wurtzite BeO [P63mc], Nb on Be's site | r2SCAN meta-GGA (remark: this charge state isn't settled; may be far off, from a poor partition) | niobium Bader net charge at a total defect charge of 0: 1.47 e